NbMo3S7Se in Pm (+3% biaxial strain in the (001) plane, other dimensions held) was studied in rev-vdW-DF2, where its average DOS within approximately ±0.4 eV of the Fermi level equals 0.300 states/eV per atom, its energy difference ΔE with respect to the unstrained lattice equals 24.03 meV/atom and its average of the two in-plane principal stresses (tension taken as positive) equals 6.885 GPa.

Within HSE06@PBE, Hf3GeO8 in Pmmm is found to have a theoretical Eg^dir of 3.370 eV.

PdZnPb8 in C222 (+1.6% biaxial strain in the (010) plane) was studied in PET-OMAD-S (machine-learned potential), where its energy difference ΔE with respect to the unstrained lattice equals 2.158 meV/atom and its average of the two in-plane principal stresses (tension taken as positive) equals 0.775 GPa.

Within PBE, zinc-blende silver bromide (+1% biaxial strain in the (001) plane) is found to have a directionally averaged hole effective mass (harmonic mean) of 0.593 m0, an energy difference ΔE with respect to the unstrained lattice of 0.229 meV/atom and an average of the two in-plane principal stresses (tension taken as positive) of 0.123 GPa. As measured, unstrained AgBr (Fm-3m) has a hole mass of 1.71 m_e (single crystal, polaron mass; one of two values from band anisotropy, cyclotron resonance).

Within r2SCAN, NbMoCSi in P3m1 (P3m1 order with 57% unlike pairs) is found to have a ρ_calc of 7.197 g cm⁻³, a mean nearest-neighbour (NN) spacing of 2.295 angstrom, a lattice constant a of 6.000 angstrom and a c of 6.777 angstrom.

Within PBEsol, MnZn3 in P4/mmm (+1.6% biaxial strain in the (001) plane, other dimensions held) is found to have a net magnetic moment μ of 0.0 Bohr magnetons per atom.

Hg4SeTe2S in P1 was studied in optB88-vdW (remark: doubtful: it includes the strain energy of another functional's geometry), where its energy measured from that of the Pm ordering with an unlike-pair fraction of 46% equals 4.025 meV/atom.

Within RPBE, Li4CoAuIn2 in R3m is found to have an average DOS within approximately ±0.2 eV of the Fermi level of 0.539 states/eV per atom, a spin polarization near the Fermi level of -23.23 % and a highest spin magnetic moment among all atomic sites of 0.589 μ_B.

Within revPBE, Nb2Cu in P4/mmm is found to have a volume per atom of 18 Å³ per atom.

Within r2SCAN, a sheet of TaS2 is found to have an average DOS within approximately ±0.2 eV of the Fermi level of 0.738 states/eV per atom and an average in-plane Young's modulus Y2D of 112.1 N/m.

Mo3WS8 in Imm2 (+2% biaxial strain in the (010) plane) was studied in GFN1-xTB (tight binding) (remark: doubtful: it relaxed to a cell whose proportions differ from the given one's by over 8%), where its theoretical bandgap energy equals 0.7 eV.

Within CHGNet 0.3.0 (machine-learned potential), MgZnO2 in R-3m (-1% biaxial strain in the (0001) plane) is found to have a volume per atom of 10 Å³ per atom.

Within MACE-MPA-0 (machine-learned potential), SnGe6Pb in Pm (+2% biaxial strain in the (100) plane, other dimensions held) is found to have an energy difference ΔE with respect to the unstrained lattice of 7.730 meV/atom and an average of the two in-plane principal stresses (tension taken as positive) of 2.159 GPa.

Within r2SCAN, Cs2SiCl2F4 in I4/mmm (-0.5% biaxial strain in the (110) plane) is found to have a lattice constant a of 6.940 angstrom, a c of 8.344 angstrom, a ρ_calc of 3.643 g cm⁻³, a mean nearest-neighbour (NN) spacing of 2.174 angstrom, a smallest first-neighbour distance of silicon of 1.684 angstrom and a maximum distance from Si to its first-shell neighbors of 1.686 angstrom.

Ta2NbN3 in P-6 was studied in PBE, where its lowest zone-center optical phonon frequency (negative if imaginary) equals 147.3 cm^-1.

Within PBE+D3(BJ), Hg6PSb in P-6m2 is found to have a theoretical bandgap energy of 0.0 eV.